First-principles data

Calculations on a Zn atom (bonded to 4 O; 3.50 Å from the defect) at interstitial H (charge +1; as a hydroxyl; nearest metals Ga at 2.4 Å, Zn at 2.5 Å, Ga at 2.6 Å, Zn at 3.1 Å and Zn at 3.1 Å) in gallium zinc oxide (amorphous, 1 Ga per 1 Zn) with r2SCAN (remark: not checked against measurements; a learned potential made the glass; includes a lasting rearrangement of the glass; without the cell's charged background, about 0.2 eV higher per unit of positive charge; with the core hole its sign may differ) yield an initial-state Zn 1s core-level binding energy shift relative to the Zn average in the defect-free film of -0.20 eV and an initial-state zinc 1s core-electron binding energy minus that of the same atom without the defect of 0.13 eV.
With r2SCAN, we obtain for a Zn atom (bonded to 4 O; 2.64 Å from the defect) at an O vacancy holding one H (charge -1; as H on metal; the missing O was bonded to 3 In and 1 Zn; nearest metals In at 2.0 Å, In at 2.1 Å, Zn at 2.4 Å, Zn at 3.2 Å and Zn at 3.2 Å) in amorphous In-Ga-Zn-O (In:Ga:Zn = 2:1:3) (remark: not checked against measurements; a learned potential made the glass; it may ionize in a larger cell; metals trap two of the electrons, and in HSE06 such forms are almost never as stable as charge +1; includes a lasting rearrangement of the glass; without the cell's charged background, about 0.2 eV higher per unit of positive charge; with the core hole its sign may differ) an initial-state Zn 1s core-level binding energy shift relative to the Zn average in the defect-free film of 0.31 eV and an initial-state zinc 1s core-electron binding energy minus that of the same atom without the defect of 0.05 eV.
With r2SCAN, we obtain for a Zn atom (bonded to 4 O; 3.36 Å from the defect) at an O vacancy holding one H (charge +1; as H on metal; the missing O was bonded to 1 In and 3 Zn; nearest metals Zn at 1.9 Å, Zn at 1.9 Å, In at 2.4 Å, Zn at 2.8 Å and In at 3.0 Å) in amorphous In-Zn oxide (In:Zn = 1:2) (remark: not checked against measurements; a learned potential made the glass; includes a lasting rearrangement of the glass; without the cell's charged background, about 0.2 eV higher per unit of positive charge; with the core hole its sign may differ) an initial-state Zn 1s core-level binding energy shift relative to the Zn average in the defect-free film of -0.17 eV and an initial-state zinc 1s core-electron binding energy minus that of the same atom without the defect of -0.24 eV.
With r2SCAN, we obtain for a Zn atom (bonded to 4 O; 3.53 Å from the defect) at an O vacancy (charge +2; the missing O was bonded to 1 Ga and 2 Zn; nearest metals Zn at 1.7 Å, Ga at 2.6 Å, Zn at 3.1 Å, Zn at 3.2 Å and Ga at 3.3 Å) in gallium zinc oxide (amorphous, 1 Ga per 2 Zn) (remark: not checked against measurements; a learned potential made the glass; without the cell's charged background, about 0.2 eV higher per unit of positive charge; with the core hole its sign may differ) an initial-state Zn 1s core-level binding energy shift relative to the Zn average in the defect-free film of -0.48 eV and an initial-state zinc 1s core-electron binding energy minus that of the same atom without the defect of -0.33 eV.
Calculations on a Zn atom (bonded to 4 O; 2.33 Å from the defect) at an O vacancy (charge +2; the missing O was bonded to 4 Zn; nearest metals Zn at 2.2 Å, Zn at 2.2 Å, Zn at 2.3 Å, Zn at 2.6 Å and In at 2.9 Å) in amorphous In-Zn oxide (In:Zn = 1:5) with r2SCAN (remark: not checked against measurements; a learned potential made the glass; without the cell's charged background, about 0.2 eV higher per unit of positive charge; with the core hole its sign may differ) yield an initial-state Zn 1s core-level binding energy shift relative to the Zn average in the defect-free film of -0.09 eV and an initial-state zinc 1s core-electron binding energy minus that of the same atom without the defect of 0.02 eV.
With r2SCAN, we obtain for a Zn atom (bonded to 4 O; 2.88 Å from the defect) at an O vacancy (charge +2; the missing O was bonded to 2 In and 2 Zn; nearest metals In at 2.2 Å, Zn at 2.5 Å, Zn at 2.5 Å, Zn at 2.9 Å and Zn at 3.2 Å) in amorphous In-Ga-Zn oxide (In:Ga:Zn = 5:1:6) (remark: not checked against measurements; a learned potential made the glass; includes a lasting rearrangement of the glass; without the cell's charged background, about 0.2 eV higher per unit of positive charge; with the core hole its sign may differ) an initial-state Zn 1s core-level binding energy shift relative to the Zn average in the defect-free film of 0.24 eV and an initial-state zinc 1s core-electron binding energy minus that of the same atom without the defect of 0.02 eV.
Calculations on a Zn atom (bonded to 4 O; 3.91 Å from the defect) at interstitial H (charge -1; as H on metal; nearest metals Zn at 1.7 Å, Zn at 1.8 Å, Zn at 1.9 Å, Zn at 2.4 Å and Ga at 3.1 Å) in amorphous In-Ga-Zn-O (In:Ga:Zn = 1:3:6) with r2SCAN (remark: not checked against measurements; a learned potential made the glass; usually not the lowest form at this charge; includes a lasting rearrangement of the glass; without the cell's charged background, about 0.2 eV higher per unit of positive charge; with the core hole its sign may differ) yield an initial-state Zn 1s core-level binding energy shift relative to the Zn average in the defect-free film of 0.06 eV and an initial-state zinc 1s core-electron binding energy minus that of the same atom without the defect of -0.20 eV.
With r2SCAN, we obtain for a Zn atom (with a share of the trapped electrons; neighbours O at 1.93, 1.97 and 2.16 Å; nearest metal Ga at 2.37 Å; 4.59 Å from the defect) at an O vacancy holding one H (charge -1; as H on metal; the missing O was bonded to 2 Ga and 1 Zn; nearest metals Zn at 1.8 Å, Ga at 1.8 Å, Ga at 2.4 Å, Ga at 3.0 Å and Ga at 3.2 Å) in gallium zinc oxide (amorphous, 2 Ga per 1 Zn) (remark: not checked against measurements; a learned potential made the glass; it may ionize in a larger cell; metals trap two of the electrons; without the cell's charged background, about 0.2 eV higher per unit of positive charge; with the core hole its sign may differ) an initial-state Zn 1s core-level binding energy shift relative to the Zn average in the defect-free film of 0.12 eV and an initial-state zinc 1s core-electron binding energy minus that of the same atom without the defect of 0.61 eV.
With r2SCAN, we obtain for a Zn atom (bonded to 4 O; 2.95 Å from the defect) at an O vacancy holding one H (charge -1; as H on metal; the missing O was bonded to 3 In; nearest metals In at 1.9 Å, In at 2.0 Å, In at 2.7 Å, Zn at 3.0 Å and Zn at 3.1 Å) in indium zinc oxide (amorphous, 2 In per 1 Zn) (remark: not checked against measurements; a learned potential made the glass; it may ionize in a larger cell; metals trap two of the electrons, and in HSE06 such forms are almost never as stable as charge +1; without the cell's charged background, about 0.2 eV higher per unit of positive charge; with the core hole its sign may differ) an initial-state Zn 1s core-level binding energy shift relative to the Zn average in the defect-free film of 0.43 eV and an initial-state zinc 1s core-electron binding energy minus that of the same atom without the defect of 0.08 eV.
With r2SCAN, we obtain for a Zn atom (bonded to 4 O; 3.75 Å from the defect) at interstitial H (charge -1; as a hydroxyl; nearest metals Zn at 2.3 Å, Zn at 2.3 Å, Ga at 2.4 Å, Zn at 2.4 Å and Zn at 2.6 Å) in amorphous Ga-Zn oxide (Ga:Zn = 1:5) (remark: not checked against measurements; a learned potential made the glass; it may ionize in a larger cell; metals trap two of the electrons, and in HSE06 such forms are almost never as stable as charge +1; without the cell's charged background, about 0.2 eV higher per unit of positive charge; with the core hole its sign may differ) an initial-state Zn 1s core-level binding energy shift relative to the Zn average in the defect-free film of 0.59 eV and an initial-state zinc 1s core-electron binding energy minus that of the same atom without the defect of -0.01 eV.
Calculations on a Zn atom (bonded to 4 O; 3.17 Å from the defect) at interstitial H (charge +1; as a hydroxyl; nearest metals Zn at 2.4 Å, Zn at 2.5 Å, In at 2.6 Å, In at 2.9 Å and Zn at 2.9 Å) in amorphous In-Zn oxide (In:Zn = 1:3) with r2SCAN (remark: not checked against measurements; a learned potential made the glass; includes a lasting rearrangement of the glass; without the cell's charged background, about 0.2 eV higher per unit of positive charge; with the core hole its sign may differ) yield an initial-state Zn 1s core-level binding energy shift relative to the Zn average in the defect-free film of -0.15 eV and an initial-state zinc 1s core-electron binding energy minus that of the same atom without the defect of 0.00 eV.
With r2SCAN, we obtain for a Zn atom (neighbours O at 1.93, 1.96, 2.17 and 2.38 Å; H at 1.66 Å; nearest metal In at 2.65 Å; 1.66 Å from the defect) at an O vacancy with one H 3.0 Å away (charge -1; as H on metal; the missing O was bonded to 1 In, 1 Ga and 1 Zn; the metals nearest to the vacant site are Zn at 1.6 Å, In at 2.0 Å, Ga at 2.5 Å, Zn at 3.1 Å and Zn at 3.5 Å) in amorphous InGaZnO$_4$ quenched at 270 K/ps (remark: not checked against measurements; a learned potential made the glass; it may ionize in a larger cell; metals trap two of the electrons, and in HSE06 such forms are almost never as stable as charge +1; includes a lasting rearrangement of the glass; without the cell's charged background, about 0.2 eV higher per unit of positive charge; with the core hole its sign may differ) an initial-state Zn 1s core-level binding energy shift relative to the Zn average in the defect-free film of 0.65 eV and an initial-state zinc 1s core-electron binding energy minus that of the same atom without the defect of 0.88 eV.
Calculations on a Zn atom (bonded to 4 O; 2.85 Å from the defect) at an O vacancy (charge +2; the missing O was bonded to 1 In, 1 Ga and 2 Zn; nearest metals Zn at 2.6 Å, In at 2.6 Å, Ga at 2.7 Å, Zn at 2.8 Å and Ga at 3.2 Å) in amorphous In-Ga-Zn-O (In:Ga:Zn = 1:1:4) with r2SCAN (remark: not checked against measurements; a learned potential made the glass; without the cell's charged background, about 0.2 eV higher per unit of positive charge; with the core hole its sign may differ) yield an initial-state Zn 1s core-level binding energy shift relative to the Zn average in the defect-free film of 0.35 eV and an initial-state zinc 1s core-electron binding energy minus that of the same atom without the defect of 0.31 eV.
With r2SCAN, we obtain for a Zn atom (bonded to 4 O; 3.63 Å from the defect) at an O vacancy (charge +2; the missing O was bonded to 1 In, 1 Ga and 2 Zn; nearest metals Ga at 2.0 Å, Zn at 2.1 Å, Zn at 2.5 Å, In at 2.7 Å and Ga at 3.5 Å) in amorphous In-Ga-Zn-O (In:Ga:Zn = 1:3:2) (remark: not checked against measurements; a learned potential made the glass; includes a lasting rearrangement of the glass; without the cell's charged background, about 0.2 eV higher per unit of positive charge; with the core hole its sign may differ) an initial-state Zn 1s core-level binding energy shift relative to the Zn average in the defect-free film of -0.70 eV and an initial-state zinc 1s core-electron binding energy minus that of the same atom without the defect of -0.24 eV.